Calculated properties

formula & symmetry & case & functional & remark & result \\
\hline
Mn-Au-Zn compound MnAu2Zn & - & (110) slab, around 9 angstroms thick, outermost gold swapped out for platinum & GGA-PBEsol & - & N(E) within ~0.2 eV of E_F 0.478 states/eV per atom; electron spin polarization in an energy window around E_F -20.86 %; largest on-site spin moment 4.137 Bohr magnetons \\
tetragonal Y2ZrP3 (yttrium zirconium phosphide) & I4/mmm & (100) face, 9.7 Å thick layer & HSEsol+SOC & - & N(E) within ~0.2 eV of E_F 0.207 states/eV per atom \\
hexagonal La2RhAs2 (lanthanum rhodium arsenide) & P63/mmc & - & GGA-PBEsol & - & N(E) within ~0.2 eV of E_F 0.694 states/eV per atom \\
tetragonal Ta2La2O5Se2 (101) & I4/mmm & 12.0 Å thick layer & HSE06 & - & N(E) within ~0.2 eV of E_F 0.293 states/eV per atom \\
tetragonal Ta4NiP (tantalum nickel phosphide) & P4/mcc & (101) face, 3.8 Å thick layer & HSE06 & - & N(E) within ~0.2 eV of E_F 0.534 states/eV per atom \\
W5Ir4Ni & P4/mmm & (110) surface, 7.7 Å film & LDA & - & N(E) within ~0.2 eV of E_F 0.882 states/eV per atom \\
Sr2Zn6Ga3 & P-62m & (10-10) surface, 20.0 Å film & r²SCAN & - & N(E) within ~0.2 eV of E_F 0.378 states/eV per atom \\
La2Au4Ag3 & - & (001) film, about 7 Å thick (on the ordered crystal's own axes), with Cu for the outermost Au & HSE06 & - & N(E) within ~0.2 eV of E_F 0.545 states/eV per atom \\
tetragonal BaZn2Si2 (barium zinc silicide) & I4/mmm & (100) face, 4.4 Å thick layer & BEEF-vdW & - & N(E) within ~0.2 eV of E_F 0.367 states/eV per atom \\
hexagonal Ti-Ir-Pt compound TiIrPt (10-10) & P63/mmc & 11.3 Å thick layer & optB88-vdW & - & N(E) within ~0.2 eV of E_F 0.626 states/eV per atom \\
tetragonal Ti-Ru-Fe compound Ti4RuFe3 & P4/mmm & - & HSE06 & - & N(E) within ~0.2 eV of E_F 0.159 states/eV per atom \\
tetragonal Y-Co-Sn compound YCo4Sn6 (001) & I-42m & 9.3 Å thick layer & LDA & - & N(E) within ~0.2 eV of E_F 0.690 states/eV per atom \\
L12 TaRh3 & Pm-3m & - & N12-SX & - & N(E) within ~0.2 eV of E_F 0.284 states/eV per atom; mean Fermi speed 7.772 10⁵ m/s \\
tetragonal VMo4Ge3 (vanadium molybdenum germanide) & I4/mcm & (101) face, 4.3 Å thick layer & GGA-PBEsol & - & N(E) within ~0.2 eV of E_F 0.588 states/eV per atom \\
SrCo2GeP & I4mm & - & GGA-PBEsol & - & N(E) within ~0.2 eV of E_F 0.583 states/eV per atom \\
Ni3Si & I4/mmm & (100) surface, 3.5 Å film & LDA & - & N(E) within ~0.2 eV of E_F 0.887 states/eV per atom \\
Mg-Rh compound Mg2Rh & - & (110) slab, around 11 angstroms thick, outermost magnesium swapped out for indium & r²SCAN & - & N(E) within ~0.2 eV of E_F 0.476 states/eV per atom \\
orthorhombic Mo3CoNi2Si3 (molybdenum cobalt nickel silicide) & Imm2 & (100) face, 7.4 Å thick layer & HSE12 & - & N(E) within ~0.2 eV of E_F 0.266 states/eV per atom \\
BaCaPt & P4/nmm & (001) surface, 16.1 Å film & r²SCAN & - & N(E) within ~0.2 eV of E_F 0.388 states/eV per atom \\
EuZn2Sn2 & P4/nmm & - & GGA-PBEsol & - & N(E) within ~0.2 eV of E_F 0.340 states/eV per atom; electron spin polarization in an energy window around E_F 30.99 %; largest on-site spin moment 6.889 Bohr magnetons \\
tetragonal VTi2CN2 (001) & I4/mmm & 12.7 Å thick layer & LDA & - & N(E) within ~0.2 eV of E_F 0.448 states/eV per atom \\
monoclinic Zr2S3 (zirconium sulfide) & C2/m & (010) face, 16.1 Å thick layer & GGA-PBEsol & - & N(E) within ~0.2 eV of E_F 0.416 states/eV per atom \\
TiNbNi & Ima2 & (010) surface, 6.1 Å film & r2SCAN+rVV10 & - & N(E) within ~0.2 eV of E_F 1.098 states/eV per atom \\
MoNi3 & Pmmn & - & GGA-PBEsol & - & N(E) within ~0.2 eV of E_F 0.798 states/eV per atom \\
Ti3Pt5 & P4/mmm & - & optPBE-vdW & - & N(E) within ~0.2 eV of E_F 0.536 states/eV per atom \\
Pt-In compound Pt2In3 & - & (0001) slab, around 11 angstroms thick, outermost indium swapped out for tin & HSE06 & - & N(E) within ~0.2 eV of E_F 0.396 states/eV per atom \\
monoclinic Sc6Sb5Se (010) & C2/m & 12.2 Å thick layer & SOGGA & - & N(E) within ~0.2 eV of E_F 0.462 states/eV per atom \\
hexagonal Hf2Se (hafnium selenide) & P63/mmc & - & r²SCAN & - & N(E) within ~0.2 eV of E_F 0.363 states/eV per atom \\
monoclinic Ru-Cu compound RuCu5 (100) & C2/m & 15.4 Å thick layer & r²SCAN & - & N(E) within ~0.2 eV of E_F 0.518 states/eV per atom \\
hexagonal Ti-Al compound Ti4Al3 (0001) & P63/m & 11.2 Å thick layer & LDA & - & N(E) within ~0.2 eV of E_F 1.056 states/eV per atom \\
hexagonal Mg-Zn-In compound MgZnIn (11-20) & P-6m2 & 9.3 Å thick layer & LDA & doubtful & N(E) within ~0.2 eV of E_F 0.470 states/eV per atom \\
monoclinic ZrHf4S8Te2 & C2/m & two-dimensional structure, 2L & rVV10 & - & N(E) within ~0.2 eV of E_F 0.155 states/eV per atom \\